crystal & symmetry & system & method & remark & result \\
\hline
NpNi₂Ge₂ (neptunium nickel germanide) & I4/mmm & - & rVV10 & not the ground state & density of states within about 0.2 eV of the Fermi level 1.500 states/eV per atom; spin polarisation near the Fermi level 35.36 %; largest spin moment on one atom 3.578 μB \\
Fe₂Co₂Ge (iron cobalt germanide) & - & slab model of the (0001) surface, ≈12-Å-thick layer, indices in the ordered crystal's lattice basis & DFT-LDA & - & net magnetic moment 1.45 μB per atom \\
Ti₃Sb (titanium antimonide) & I4/mcm & (100) slab, 10.4 Å thick layer & DFT-LDA & doubtful: it includes the strain energy of another functional's geometry & surface energy 1.64 J/m² \\
Sc2GeTe & R3m & - & GGA-PBEsol & - & elastic constant C13 57.39 GPa; elastic constant C33 110.7 GPa; elastic constant C44 48.64 GPa; Poisson's ratio (Hill average) 0.293; longitudinal speed of sound in a polycrystal 4.749 km/s; transverse speed of sound in a polycrystal 2.571 km/s \\